At the DFT-r2SCAN level, Co2Mg3P2 [Cmcm] shows a N(EF) of 0.31 per eV per atom.
According to r²SCAN shifted to the HSE06 gap, CsNbO8P2 [P21/c] has a long-wavelength index of refraction of 1.65, a clamped-ion dielectric permittivity ε(∞) of 2.73, a RI at 589 nm of 1.67, a birefringence Δn at long wavelengths of 0.044, a Δn at 589 nm of 0.047 and an Abbe number (νd) of 42.